DFT results

With DFT-PBEsol, we obtain for layered hexagonal phase of AlN containing magnesium at 16.7% and titanium at 16.7% of the cation sites, constrained to stay flat (film constrained in plane to the (0001) net of the wurtzite phase, equibiaxial strain +1%, alloy modeled by one Al32Mg8Ti8N48 SQS) (remark: not checked against measurements) an energy above the wurtzite film of 154.7 meV per formula unit.